## reaction GeCl(NH₂)₂(g) → Ge(NH₂)₂(g) + Cl(g)
ωB97M-V//ωB97X-D3(BJ) results
remark: not checked against measurements
D_0: 1.97 eV

## gas-phase dissociation OiPr → MeCHO + CH3, parent molecule: isopropoxyl radical
PBE0-D3(BJ)//ωB97X-D3(BJ) results
remark: not checked against measurements
D_0: 0.40 eV

## the gas-phase dissociation TaO2(OH) → TaO2 + OH
PBE0-D3(BJ)//ωB97X-D3(BJ) results
remark: not checked against measurements
D_0: 4.80 eV

## reaction RuCl₂(CO)(g) → RuCl(CO)(g) + Cl(g)
B2GP-PLYP-D3(BJ)//ωB97X-D3(BJ) results
remark: not checked against measurements; a ground state's spin is unsure
D_0: 3.34 eV

## gas-phase dissociation SiMe2(NH2)2 → SiMe(NH2)2 + CH3
PBE0-D3(BJ)//ωB97X-D3(BJ) results
remark: not checked against measurements
D_0: 3.80 eV

## the gas-phase dissociation RhHCl2 → RhCl2 + H
r2SCAN-D4//ωB97X-D3(BJ) results
remark: not checked against measurements; a ground state's spin is unsure
D_0: 2.57 eV

## the gas-phase dissociation HfCl3(OPh) → HfCl2(OPh) + Cl
ωB97M-V//ωB97X-D3(BJ) results
remark: not checked against measurements
D_0: 5.29 eV

## the gas-phase dissociation OsOCl3 → OsOCl2 + Cl
ωB97M-V//ωB97X-D3(BJ) results
remark: not checked against measurements
D_0: 2.48 eV

## gas-phase dissociation SiCpCl3 → SiCl3 + Cp
PBE0-D3(BJ)//ωB97X-D3(BJ) results
remark: not checked against measurements
D_0: 3.06 eV

## reaction CHF₂CF₂CHF₂(g) → CHF₂CFCHF₂(g) + F(g), parent molecule: 1,1,2,2,3,3-hexafluoropropane
PBE0-D3(BJ)//ωB97X-D3(BJ) results
remark: not checked against measurements
D_0: 4.83 eV

## gas-phase dissociation MoCpMe → MoCp + CH3
ωB97M-V//ωB97X-D3(BJ) results
remark: not checked against measurements
D_0: 3.03 eV

## gas-phase PS homolysis to P and S
r2SCAN-D4//ωB97X-D3(BJ) results
remark: not checked against measurements
D_0: 4.55 eV

## the gas-phase dissociation AcOtBu → OtBu + CH3CO, parent molecule: tert-butyl acetate
ωB97M-V//ωB97X-D3(BJ) results
remark: not checked against measurements
D_0: 4.19 eV

## vapor-phase dissociation of [GaI₃]2 to two GaI₃ molecules
PBE0-D3(BJ)//ωB97X-D3(BJ) results
remark: not checked against measurements
D_0: 0.90 eV

## gas-phase dissociation AlMe(OH) → AlMe + OH
CCSD(T)//ωB97X-D3(BJ) results
remark: not checked against measurements
D_0: 3.95 eV

## gas-phase dissociation CuCp(SMe2) → Cu(SMe2) + Cp
B2GP-PLYP-D3(BJ)//ωB97X-D3(BJ) results
remark: not checked against measurements
D_0: 3.56 eV

## reaction WO₂H(g) → WO₂(g) + H(g)
PBE0-D3(BJ)//ωB97X-D3(BJ) results
remark: not checked against measurements
D_0: 3.28 eV

## gas-phase dissociation Ir(acac)(C2H4) → Ir(acac) + C2H4, acac: acetylacetonato
r2SCAN-D4//ωB97X-D3(BJ) results
remark: not checked against measurements
D_0: 2.60 eV

## gas-phase dissociation BH2(vinyl) → BH(vinyl) + H
B2GP-PLYP-D3(BJ)//ωB97X-D3(BJ) results
remark: not checked against measurements
D_0: 4.37 eV

## reaction AlBr₃(CO)(g) → AlBr₂(CO)(g) + Br(g)
r2SCAN-D4//ωB97X-D3(BJ) results
remark: not checked against measurements
D_0: 4.09 eV

## gas-phase dissociation SbEt → Sb + C2H5
r2SCAN-D4//ωB97X-D3(BJ) results
remark: not checked against measurements
D_0: 1.80 eV

## the gas-phase dissociation SnMeCl2 → SnMeCl + Cl
ωB97M-V//ωB97X-D3(BJ) results
remark: not checked against measurements
D_0: 2.51 eV

## the gas-phase dissociation SiF(OEt) → Si(OEt) + F
CCSD(T)//ωB97X-D3(BJ) results
remark: not checked against measurements
D_0: 6.51 eV

## the gas-phase dissociation AgH → Ag + H
PBE0-D3(BJ)//ωB97X-D3(BJ) results
remark: not checked against measurements
D_0: 2.17 eV

## reaction LaI₂(g) → LaI(g) + I(g)
B2GP-PLYP-D3(BJ)//ωB97X-D3(BJ) results
remark: not checked against measurements; includes a large, rough spin-orbit shift; a ground state's spin is unsure
D_0: 3.97 eV

## gas-phase dissociation Si(OH)2(OEt) → Si(OH)2 + OEt
B2GP-PLYP-D3(BJ)//ωB97X-D3(BJ) results
remark: not checked against measurements; a structure keeps a stray imaginary mode
D_0: 2.88 eV

## bond scission in a free Al(OH)₃ molecule to form Al(OH)₂ and OH
B2GP-PLYP-D3(BJ)//ωB97X-D3(BJ) results
remark: not checked against measurements
D_0: 5.49 eV

## gas-phase dissociation AlHEt → AlEt + H
r2SCAN-D4//ωB97X-D3(BJ) results
remark: not checked against measurements
D_0: 2.25 eV

## gas-phase dissociation CrMe2 → CrMe + CH3
ωB97M-V//ωB97X-D3(BJ) results
remark: not checked against measurements
D_0: 2.06 eV

## the gas-phase dissociation TaI2 → TaI + I
ωB97M-V//ωB97X-D3(BJ) results
remark: not checked against measurements; includes a large, rough spin-orbit shift; a ground state's spin is unsure
D_0: 3.85 eV

## gas-phase CaBr homolysis to Ca and Br
r2SCAN-D4//ωB97X-D3(BJ) results
remark: not checked against measurements
D_0: 3.99 eV

## gas-phase dissociation PCl2(NHtBu) → PCl(NHtBu) + Cl
PBE0-D3(BJ)//ωB97X-D3(BJ) results
remark: not checked against measurements
D_0: 3.44 eV